| Compound | Space group | Case | Theory | Remark | Isotropic ⁷³Ge hyperfine constant [MHz] | Anisotropic ⁷³Ge hyperfine coupling constant b (A∥ = a + 2b) [MHz] |
|---|---|---|---|---|---|---|
| diamond-cubic Ge | Fd3̄m | single vacancy next to a substitutional phosphorus atom (V_Ge–P_Ge), at the measured lattice, charge 0, spin 1/2, about Cs symmetry, nucleus: Ge with 3 Ge at 2.46 to 2.48 Å, with the most spin | PBEsol on HSE06 geometries | probably depends on the cell's size; sensitive to the k-mesh; rough, as it's sensitive to the k-mesh; the isotropic part lacks core polarization | -120 | -8.99 |